DFT results

1. LaTiBiO6 (P312): PBEsol+U (remark: doubtful) orientationally averaged effective hole mass (harmonic average) 3.219 m_e
2. MoSeTe (R3m): rVV10 orientationally averaged effective hole mass (harmonic average) 1.079 m_e
3. orthorhombic AlGaB2N4 (Amm2), uniaxial [001] strain of -2%: GGA-PBEsol orientationally averaged effective hole mass (harmonic average) 0.621 m_e, elastic strain energy 4.198 meV atom⁻¹, axial stress under uniaxial loading (tensile positive) -7.907 GPa
4. rhombohedral magnesium indium aluminum oxide (MgInAlO4) (R3m): GGA-PBEsol orientationally averaged effective hole mass (harmonic average) 2.598 m_e
5. rhombohedral Cd5SeTe4 (R3m), (0001) in-plane biaxial strain of -3.6%, no out-of-plane cell relaxation: optB88-vdW orientationally averaged effective hole mass (harmonic average) 0.152 m_e
6. monoclinic Sc4AsN3 (Cm): LAK (remark: doubtful) orientationally averaged effective hole mass (harmonic average) 1.124 m_e
7. rhombohedral AuAsSSe (R3m), at a pressure of 3 GPa: revPBE orientationally averaged effective hole mass (harmonic average) 0.538 m_e
8. monoclinic lead titanium tin oxide (Pb3Ti2SnO9) (Cm): SCAN orientationally averaged effective hole mass (harmonic average) 0.661 m_e